Q: What does transition-state theory on r²SCAN+rVV10 (no better than guessing on published processes) give for the initial uptake of tetrakis(dimethylamido)hafnium after the inhibitor 3-hexyne (100 Pa; a full layer wherever it stays) on pair of bare W(110) and, as its reference, amorphous Ta2O5 with 4.7 OH/nm² (at 10 Pa precursor) (remark: this method missed its lab check on sticking probabilities; first steps on ideal surfaces, not a film's selectivity; one patch of a glass that a learned potential made; the slab has a lower form; this approach missed its lab check on selectivity; uptake on Ta2O5 may be too high; uptake on W(110) is rough)?
A: The log10(R_W(110)/R_Ta2O5) for uptake at 150 °C is -22.1, the log10(R_W(110)/R_Ta2O5) for uptake at 250 °C is -19.9 and the log10(R_W(110)/R_Ta2O5) for uptake at 350 °C is -18.4.